Calculated properties

Crystal  System  Functional  Remark  Result
thermal ALD of Rh on Rh(111) from Rh(CH2CHCH2)(CO)2, then H2O  doses: 10 Pa for 2 s then 100 Pa for 10 s, with 5 s purges  a mean-field microkinetic model on optB88-vdW//rev-vdW-DF2 (worse than guessing on published processes)  this model missed its lab check; the model has no sink for the precursor's carbon, so any that stays limits growth; no growth of Rh, with solid C favoured; that may be false, as this functional puts deposition too far uphill  net growth per cycle (GPC) of Rh at 100 °C 0.00 atoms/nm²
thermal ALD of RhSi on Si-terminated MnP-type RhSi(011) (axes b < a < c) from Rh(acac)(CO)2, then SiH3N(CH3)2  doses: 10 Pa for 2 s then 100 Pa for 10 s, with 5 s purges, acac: acetylacetonate  a mean-field microkinetic model on rev-vdW-DF2 (worse than guessing on published processes)  this model missed its lab check; growth from the precursor alone may be false; the precursor already loosens a ligand as it lands; the model has no sink for the precursor's carbon, so any that stays limits growth; saturation is unsure, as dense layers rebuild the surface; no growth of RhSi, with solid SiO2 favoured; that may be false, as this functional puts deposition too far uphill  net growth per cycle (GPC) of Rh at 300 °C 0.00 atoms/nm²; net growth per cycle (GPC) of Si at 300 °C 0.00 atoms/nm²